Task: estimate the r2SCAN+rVV10 result for the etch step (*O)3SiF + HF(g) + H2O(g) → (*O)2SiF2 + *OH + H2O(g) (HF breaking the Si-O back bond, with H2O as the proton's relay) on a-SiO$_2$ (1.4 free OH nm⁻²) (at the Si that starts bonded to F at 1.58, O at 1.63, O at 1.63 and O at 1.65 Å, whose 1.65 Å bond breaks, 1.45 nm² cell) (remark: not checked against measurements; one patch of a glass that a learned potential made; one site of one small amorphous model; the surface is metastable, as it has a lower form).
Answer: co-adsorption energy of both molecules before reaction (negative if bound) -1.20 eV and reaction energy (from the separated reactants to the separated products, at the best site found) -2.17 eV